Computed values

With r2SCAN linear response, Monte Carlo, we obtain for Fe₄Zn₅ in I4/mmm, #139 (transition: Curie) a Curie point from linear-response theory of 1013 K.
Calculations on L21 Co₂MnSn (transition: Curie) with r2SCAN linear response, Monte Carlo yield a Curie point from linear-response theory of 941 K. As measured, it has a Curie temperature of 829 K (Heusler).
Calculations on CuCr2S4 in Fd-3m (transition: Curie) with r2SCAN linear response, Monte Carlo yield a Curie point from linear-response theory of 373 K. As measured, CuCr2S4 (Fd-3m) has a Curie temperature of 378 K.